Computed values

According to our DFT code (PBE-D3), SiMe(NMe2)3, 150 °C has a saddle energy on oxide of 0.34 eV, a reaction energy on oxide of -0.74 eV and a log10 of the selectivity for oxide of 9.59.
At the DFT code (PBE-D3) level, GeMe3(N1CCCC1), 250 °C shows a saddle energy on oxide of 0.00 eV, a reaction energy on oxide of -0.49 eV, a log10 of the selectivity for oxide of 7.75 and a log10 of the slower surface's coated share of -7.26.
At the B3LYP-D3(BJ) level, SiHF2(NMe2), 400 °C shows a saddle energy on oxide of 0.30 eV and a reaction energy on oxide of -0.64 eV.
According to PySCF (B3LYP, small basis), B(CF3)Cl2 at a reaction temperature of 100 °C has a saddle energy on oxide of 0.21 eV, a reaction energy on oxide of -0.55 eV and a log10 of the selectivity for oxide of -3.54.